First-principles data

We ran r²SCAN molecular dynamics on the recoil ejection of H2O from the surface of clean amorphous InGaZnO4 after addition of HF at 7.7 nm⁻² (kick along the outward normal to the group H2O as a whole, which has 1 O-Zn bond to the surface and whose O lies 0.65 Å below the highest atom, 1.16 nm² cell at 0 K, one trajectory after a recoil of 1.765 eV) (remark: may be off, as the trajectory didn't conserve energy well; a learned potential made the glass) and found that its out-of-plane translational kinetic energy of the H2O group at time 13.3 fs is 1.33 eV, its out-of-plane translational kinetic energy of the H2O group at time 26.8 fs is 0.93 eV, its out-of-plane translational kinetic energy of the H2O group at time 44.8 fs is 0.68 eV, its out-of-plane translational kinetic energy of the H2O group at time 64.3 fs is 0.54 eV, its out-of-plane translational kinetic energy of the H2O group at time 85.3 fs is 0.46 eV and its out-of-plane translational kinetic energy of the H2O group at time 109.3 fs is 0.40 eV.